Computed values

GaSbO4 in Cmmm
functional: HSE06
formation enthalpy: -1.64 eV per atom

tetragonal Ba₂Ga₇Sn in P4mm
functional: r2SCAN+rVV10
formation enthalpy: -0.50 eV per atom

ScNbC2 in R-3m
functional: r2SCAN
formation enthalpy: -0.74 eV per atom

tetragonal ordered In₀.₅Ga₀.₅N in I-42d
functional: r2SCAN+rVV10
formation enthalpy: -0.40 eV per atom